Computed values

We ran LDA on a Pd_{Al} center in chalcopyrite AlCuS₂ (1/8 substitution) (remark: doubtful: it includes the strain energy of another functional's geometry) and found that its substitution energy E_sub is 3.23 eV.

When a P_{Te} center (4-fold site) in BTe₄Zr₄ (space group C2/m, no. 12) (1/12 substitution) is calculated with optPBE-vdW (remark: doubtful: it includes the strain energy of another functional's geometry), the substitution energy E_sub is 0.49 eV.

We ran MACE-MPA-0 (machine-learned potential) on a Cr_{Mo} center in Mo₂RhTa₃ (space group P4/mmm, no. 123) (1/8 substitution) and found that its substitution energy E_sub is 0.48 eV.

When a Sr_{Ca} center in Al₂CaNi₃ (space group P6/mmm, no. 191) (1/6 substitution) is calculated with vdW-DF3-opt2 (remark: doubtful: it includes the strain energy of another functional's geometry), the substitution energy E_sub is 0.46 eV.

We ran r2SCAN on As substituting for S (next to 2 Hf and 1 Zr) in a sheet of HfZrS2Se2 (1 in 12) (remark: doubtful) and found that its substitution energy E_sub is 2.84 eV.

We ran PBEsol on Pt substituting for Au in ZrAuAl2 (space group P4/mmm) (1 in 8) and found that its substitution energy E_sub is -0.79 eV.

We ran LDA on a Si_{C} center (5-fold site) in C₃Mg₂ (space group C2/m, no. 12) (1/36 substitution) (remark: doubtful: it includes the strain energy of another functional's geometry) and found that its substitution energy E_sub is 2.23 eV.

We ran PBEsol on a Ge_{Sn} center in CaSn₂Y (space group P4/mmm, no. 123) (1/16 substitution) and found that its substitution energy E_sub is 0.26 eV.